Calculated properties

Crystal & Symmetry & Case & Method & Remark & Result \\
\hline
m-ZrO$_{2}$ & - & Al substituting for Zr ($\mathrm{Al_{Zr}}$), growth conditions most conducive to defect formation & r²SCAN with HSE06 band edges & - & E$_{form}$ (E$_{F}$ at midgap) 1.25 eV \\
monoclinic SrCu$_{2}$Sn$_{2}$ & C2/m, #12 & (001) facet, terminated by Sn over Cu & r2SCAN meta-GGA & - & scalar surface stress ½ Tr f (positive if tensile) -0.5 N/m \\
TiW3 & Immm & (112) surface, ending in TiW3 over TiW3 & r2SCAN meta-GGA & - & vertical relaxation of surface tungsten (negative towards the centre of the slab) -0.08 Å; vertical relaxation of surface titanium (negative towards the centre of the slab) 0.01 Å \\
Y4PdAg2Ga & R-3m & (0001) surface, ending in half a plane of Pd over Y & r2SCAN meta-GGA & - & surface energy γ 1.2 J m-2 \\
GeTe0.867Se0.133 & R3m & random alloy & r²SCAN+rVV10 & - & average volume per atom 27 A^3/atom \\
Sr$_{2.667}$Ca$_{0.333}$SiO & Pnma, #62 & disordered solid solution & r²SCAN+rVV10 & - & average volume per atom 25 A^3/atom \\
tetragonal Al$_{2}$AsP & P$\bar{4}$m2, #115 & vacancy on the As sublattice ($\mathrm{V_{As}}$), growth conditions most conducive to defect formation & r²SCAN with HSE06 band edges & further charges may be stable & E$_{form}$ (E$_{F}$ at midgap) 2.63 eV \\
C4H14CdCl4N2 & P21/c & (011) surface, ending in Cl over Cd2Cl2, from the bulk band edges & r²SCAN+rVV10 & - & ionization potential (IP) 7.6 eV \\
Ni$_{0.233}$Rh$_{0.767}$Al & Pm$\bar{3}$m, #221 & disordered solid solution & r2SCAN meta-GGA & - & ΔE$_{mix}$ 25.3 meV atom⁻¹; alloy interaction parameter 0.283 eV per shared site; volumetric mass density 7.68 g/cm^3; relative volume of mixing ΔV$_{mix}$/V$_{Vegard}$ 0.6 % \\
monoclinic Mg$_{6}$SeS$_{5}$ & C2/m, #12 & F substituting for S ($\mathrm{F_{S}}$), Wyckoff site 4h, x = 0, y = 0.17, z = 0.5, growth conditions giving the lowest defect formation energy & r²SCAN with HSE06 band edges & further charges may be stable & E$_{form}$ (E$_{F}$ at midgap) 0.24 eV \\
trigonal Y$_{3}$P$_{2}$Se & P$\bar{3}$m1, #164 & (10$\bar{1}$0) facet, terminated by Y (out of YP) over P (out of YP) and YSe & r2SCAN meta-GGA & - & scalar surface stress ½ Tr f (positive if tensile) 0.2 N/m \\
monoclinic Bi$_{3}$ScSe$_{6}$ & P2$_{1}$/m, #11 & (001) facet, terminated by Se over Se, Bi and Bi & r²SCAN+rVV10 & - & scalar surface stress ½ Tr f (positive if tensile) 0.1 N/m \\